DFT results

Calculations on Ti5WZn2 in I4/mmm with r2SCAN (remark: metallic, and in good metals electrons carry most of the heat) yield a bulk over shear modulus of 3.08, a longitudinal sound speed of 5.09 km/s, a transverse sound speed of 2.42 km/s, a mean sound speed of 2.73 km/s, a Debye temperature of 322 K and a minimum lattice thermal conductivity of 0.87 W/(m K).

Calculations on TiTa4B6 in Cmmm with r2SCAN (remark: metallic, and in good metals electrons carry most of the heat) yield a bulk over shear modulus of 1.24, a longitudinal sound speed of 7.10 km/s, a transverse sound speed of 4.42 km/s, a mean sound speed of 4.87 km/s, a Debye temperature of 663 K and a minimum lattice thermal conductivity of 1.8 W/(m K).

With r2SCAN, we obtain for Zr2Pt2AlBi in I-42d a bulk over shear modulus of 2.18, a longitudinal sound speed of 4.56 km/s, a transverse sound speed of 2.44 km/s, a mean sound speed of 2.72 km/s, a Debye temperature of 291 K and a minimum lattice thermal conductivity of 0.68 W/(m K).

With r2SCAN+U, we obtain for Cu3CoF8 in P1 a bulk over shear modulus of 2.81, a longitudinal sound speed of 4.00 km/s, a transverse sound speed of 1.96 km/s, a mean sound speed of 2.21 km/s, a Debye temperature of 279 K and a minimum lattice thermal conductivity of 0.80 W/(m K).